When an In atom (bonded to 5 O at 2.07 to 2.21 Å) in amorphous In2O3 (defect-free, quenched sample 1) is calculated with DFT (r2SCAN) (remark: such values missed their lab check, which had only other elements; a learned potential made the glass), the indium-115 quadrupolar coupling C_Q is 147 MHz and the EFG tensor asymmetry is 0.19.

We ran DFT (r2SCAN) on Sn on Hf's site next to interstitial N in monoclinic HfO2 (P21/c) (charge 0, at a 3-fold site of O, C1 symmetry, atom: the defect's N, with 1 O, 1 Sn and 2 Hf as neighbours) and found that its largest eigenvalue of the on-site force-constant matrix (all other atoms held fixed) is 38.4 eV/Å², its second-largest eigenvalue of the single-atom Hessian (all other atoms frozen) is 20.7 eV/Å² and its lowest eigenvalue of the single-atom Hessian (all other atoms frozen) is 6.86 eV/Å².